Calculated properties

Formula & Case & Functional & Remark & Ferroelectric switching barrier [meV per formula unit] & Energy of the polarization-reversed state with respect to the starting state, for a fixed dopant arrangement [meV per formula unit] & P$_{s}$ = ΔP/2 along the c axis [μC/cm²] \\
\hline
wurtzite-type AlN with calcium substituted on 12.5% and germanium on 12.5% of the cation sites & zero stress, one Al$_{36}$Ca$_{6}$Ge$_{6}$N$_{48}$ SQS supercell, coherent switching path through the planar layered-hexagonal structure & GGA-PBEsol & not checked against measurements & 227.6 & -6.9 & 127.3 \\